Computed values

DD-RSH-CAM gives Ti replacing W (Ti(W)) in 2H-tungsten diselenide (space group P6₃/mmc) (remark: less sure for a partly filled d or f shell; a lower state may be missing; this method missed its lab check) a (0/1-) thermodynamic transition level above the valence band edge of 0.30 eV and a (0/1-) thermodynamic transition level below the conduction band edge of 1.20 eV.

r²SCAN gives Cu replacing Si (Cu(Si)) in 4H-silicon carbide (space group P6₃mc) (hexagonal Si site, spin moment 1 μB in charge state -2 and 0 μB in charge state -3) (remark: this method missed its lab check) a (2-/3-) thermodynamic transition level above the valence band edge of 2.36 eV and a (2-/3-) thermodynamic transition level below the conduction band edge of 0.25 eV.

r²SCAN predicts that interstitially incorporated Co in amorphous Si₃N₄ (averaged over the lowest-energy site in each cell) (remark: not checked against measurements; a learned potential made the glass; the guest binds to a flaw of the glass in some cells) has a (2+/1+) thermodynamic transition level above the valence band edge of 0.75 eV, a (1+/0) thermodynamic transition level above the valence band edge of 1.52 eV and a (0/1-) thermodynamic transition level above the valence band edge of 2.05 eV.

HSE gives S on C's site in B4C (space group Cm) (on the 2a site with 6 B neighbours at a mean 1.74 Å) (remark: a charge may not be stable; the host's gap may be too narrow) a (0/1-) thermodynamic transition level above the valence band edge of 3.03 eV, a (0/1-) thermodynamic transition level below the conduction band edge of 0.77 eV, a (1-/2-) thermodynamic transition level above the valence band edge of 3.19 eV and a (1-/2-) thermodynamic transition level below the conduction band edge of 0.61 eV.

rev-vdW-DF2 predicts that Ta_Mo point defect in suspended monolayer 2H-MoSe₂ (remark: depends on the cell's size; such values missed their lab check) has a (1+/0) thermodynamic transition level above the valence band edge of -0.25 eV, a (1+/0) thermodynamic transition level below the conduction band edge of 1.74 eV and an absolute (+1/0) transition level (vacuum level = 0) of -5.78 eV.

HSE predicts that substitutional Er (Er(Si)) in silicon (Si) (remark: not converged with the cell's size; a charge may not be stable; not checked against measurements; 4f levels left out) has a (1+/0) thermodynamic transition level above the valence band edge of 0.36 eV, a (1+/0) thermodynamic transition level below the conduction band edge of 0.78 eV, a (0/1-) thermodynamic transition level above the valence band edge of 0.56 eV and a (0/1-) thermodynamic transition level below the conduction band edge of 0.59 eV. As measured, Si (Fd-3m) has a defect level below the conduction band of 170 meV (for Er, donor, Er-related defect, thermal activation energy of photocurrent, junction photocurrent spectroscopy).

rev-vdW-DF2 gives interstitial titanium within the layer of free-standing single-layer 2H-MoTe₂ (remark: such values missed their lab check) a (1-/2-) thermodynamic transition level above the valence band edge of 1.55 eV, a (1-/2-) thermodynamic transition level below the conduction band edge of -0.45 eV and an absolute (-1/-2) transition level (vacuum level = 0) of -3.53 eV.

G0W0@r2SCAN + r2SCAN relaxation energies gives P replacing N (P(N)) in monoclinic ordered In₀.₁₂₅Al₀.₈₇₅N (space group Cm) (chemically ordered alloy, 2a site, 4 Al neighbors, mean bond length 1.94 Å) (remark: the host's gap may be too narrow; not converged with the cell's size; not checked against measurements) a (1+/0) thermodynamic transition level above the valence band edge of 0.85 eV.

HISS gives Ir at an interstitial site (Irᵢ) in beta-silicon nitride (N↑ − N↓ equivalent to 2 μB at q = +1 and 1 μB at q = 0) (remark: this method missed its lab check) a (1+/0) thermodynamic transition level above the valence band edge of 3.85 eV and a (1+/0) thermodynamic transition level below the conduction band edge of 2.78 eV.

HSE gives C replacing Zr (C(Zr)) in tetragonal zirconia (remark: the host's gap may be too narrow) a (4+/2+) thermodynamic transition level above the valence band edge of 1.54 eV, a (4+/2+) thermodynamic transition level below the conduction band edge of 4.19 eV, a (2+/0) thermodynamic transition level above the valence band edge of 1.85 eV, a (2+/0) thermodynamic transition level below the conduction band edge of 3.88 eV, a (0/4-) thermodynamic transition level above the valence band edge of 4.53 eV and a (0/4-) thermodynamic transition level below the conduction band edge of 1.21 eV.

r2SCAN+rVV10 gives Bi_Se substitutional impurity in free-standing monolayer SnSe with a puckered honeycomb lattice (remark: an unsure charge correction; such values missed their lab check) a (2+/1+) thermodynamic transition level above the valence band edge of -0.20 eV, a (2+/1+) thermodynamic transition level below the conduction band edge of 1.59 eV and an absolute (+2/+1) transition level (vacuum level = 0) of -4.85 eV.

DD-r2SCAN predicts that a Li–Al defect pair (Liᵢ–Al(Hf)) in baddeleyite-type hafnium oxide (minimum-energy configuration at every charge state) (remark: not checked against measurements) has a (1+/0) thermodynamic transition level above the valence band edge of 1.04 eV, a d(ET − EV)/dp, +1/0 level of -6 meV/GPa and a rate of change with pressure of EC − ET for the (+1/0) level of 13 meV/GPa.